{"compound": "a-InGaZnO4 cooled at a rate of 3 × 10¹² K/s", "system": "Ga atom (bonded to 4 O; 3.81 Å from the defect) at an O vacancy holding one H (charge +1; as H on metal; the missing O was bonded to 3 In; nearest metals In at 2.1 Å, In at 2.1 Å, In at 2.2 Å, Zn at 2.9 Å and Ga at 3.4 Å)", "method": "DFT (r2SCAN)", "remark": "such values missed their lab check; a learned potential made the glass", "quadrupole coupling C_Q of ⁷¹Ga [MHz]": -18.1, "field-gradient asymmetry η": 0.71}